DFT results

Crystal & Space group & System & Theory & Result \\
\hline
hexagonal ordered Ta$_{0.5}$Nb$_{0.5}$P & P-6m2, hexagonal & pressurized to 3 GPa & WC & calculated band-gap energy 0.0 eV \\
As2Pb2O7 & Fd-3m & - & r2SCAN+rVV10 & calculated band-gap energy 0.0 eV \\
Sb$_{2}$Te$_{2}$Se & - & 2D sheet & HSE06@PBE & CBM depth below vacuum 3.9 eV \\
LiLaTiNbO6 & F-43m & - & PBE & electronic density of states near the Fermi level (within about 0.2 eV) 0.211 states/eV per atom \\
YScAl2N4 & Cm & - & LDA & formation energy per atom -1.8 eV/atom \\
rhombohedral Mg$_{2}$SiGeO$_{6}$ & R3, rhombohedral & +1% (0001) biaxial strain & MACE-MPA-0+D3(BJ) (machine-learned potential) & average volume per atom 9 Å3/atom \\
trigonal Au$_{3}$Pd$_{2}$Cu$_{2}$Al$_{2}$ & P3m1, trigonal & - & PBEsol & average volume per atom 15 Å3/atom \\
cubic ordered Mg$_{0.5}$Cd$_{0.5}$Ag & Fm-3m, cubic & - & PBEsol & electronic density of states near the Fermi level (within about 0.2 eV) 0.261 states/eV per atom; mean magnitude of the group velocity on the Fermi surface 13.77 10⁵ m/s; modulus of rigidity (Hill average) 24.66 GPa; aggregate Young's modulus Y (VRH) 67.50 GPa; elastic stiffness c11 92.98 GPa; elastic stiffness c12 81.92 GPa \\
Hf2VRu & P4/mmm & - & MACE-MPA-0 (machine-learned potential) & lowest ω$_{opt}$(Γ) (< 0 if imaginary) 73.77 cm-1 \\
BaTiTe3 & P63/mmc & - & PBE & electronic density of states near the Fermi level (within about 0.2 eV) 0.461 states/eV per atom \\
monoclinic CoNiV$_{4}$O$_{12}$ & C2, monoclinic & - & r²SCAN & net magnetization 0.1 μ_B/atom \\
tetragonal WAs & I4$_{1}$md, tetragonal & - & MACE-MPA-0 (machine-learned potential) & average volume per atom 16 Å3/atom \\
Mg2GePBr3 & P4/mmm & - & PET-OMAD-S (machine-learned potential) & average volume per atom 23 Å3/atom \\
BiSb$_{5}$Se$_{3}$Te$_{6}$ & - & 2D sheet, uniaxial strain of +0.75% parallel to the shortest primitive vector & PBEsol & electron band mass 0.09 m0 \\
SrSbSe2F & P4/nmm & -2.4% biaxial strain in the (001) plane & revPBE+D3(BJ) & E$_{strained}$ − E$_{unstrained}$ 11.02 meV/atom; direction-averaged in-plane stress σ$_{ip}$ (positive for tension) -3.230 GPa \\
orthorhombic LiScSe$_{2}$ & Imma, orthorhombic & - & WC & electron band mass 0.41 m0 \\